We ran r²SCAN ΔSCF on the Ti(Hf)–Sn(Hf) pair in m-hafnium oxide (charge 0, atom: Sn with 7 O at 2.02 to 2.44 Å, part of the defect) (remark: such values missed their lab check, which had only other elements) and found that its Sn 3d core-level binding energy shift relative to substitutional Sn on the Hf site in charge state 0 is -0.01 eV, its Sn 3d initial-state CLS vs. Sn_Hf (q = 0) is 0.01 eV and its Sn 3d XPS shift due to final-state effects (referenced to tin substituting for hafnium in the 0 charge state) is -0.02 eV.